We ran DFT-r2SCAN on Y4RhGa3 in Pmm2, orthorhombic and found that its volume per atom is 23.2 Å^3/atom.
When La36Mo5SeO72 in P-1, triclinic is calculated with DFT-r2SCAN, the volume per atom is 16.0 Å^3/atom.